Computed values

Task: estimate the DFT-PBEsol result for isolated Al(ads) on biaxially strained Ag(111) (ε = −1.5%, compressive) (remark: the same calculation in r2SCAN+rVV10 missed its lab check on metal adatoms).
Answer: E_ads (vs. isolated atom, negative = bound) -2.859 eV

Task: estimate the RPBE result for a single Ag adatom on Al(111) under 3% of biaxial tension (remark: the same calculation in r2SCAN+rVV10 missed its lab check on metal adatoms).
Answer: E_ads (vs. isolated atom, negative = bound) -1.819 eV